Calculated properties

At the r²SCAN+rVV10 level, the reaction O-SiH(NMe2)2* + H2O → O-Si(NMe2)2(OH)* + H2 (co-reactant's ligand exchange; following O-H* + SiH(NMe2)3 → O-SiH(NMe2)2* + HNMe2; the grafted Si is bonded to one O of the surface) on α-cristobalite SiO2(101) slab with 4.9 single Si–OH groups per square nanometer of surface (1.63 nm² surface cell) shows a saddle-point distance R(Si···O) of the bond formed in the reaction of 1.80 Å, a saddle-point distance R(H···O) of the bond formed in the reaction of 1.32 Å, a H···H distance at the TS (bond formation) of 0.97 Å, an interatomic O-H distance at the TS for the shorter of two bonds that break of 1.10 Å, a transition-state O-H bond length, longer of the two bonds broken of 1.21 Å and a TS bond length of the scissile Si-H bond of 1.70 Å.